According to r²SCAN+rVV10//rev-vdW-DF2, the (103) surface of tetragonal NbAl3 (space group I4/mmm) (outer planes as cut: Al/Nb/Al/Al at depths of 0.0/0.6/1.2/1.7 Å, axes: 3.8 × 3.8 × 8.6 Å) (remark: not checked against measurements) has a surface formation energy (at mid-range chemical potentials) of 2.94 J/m^2.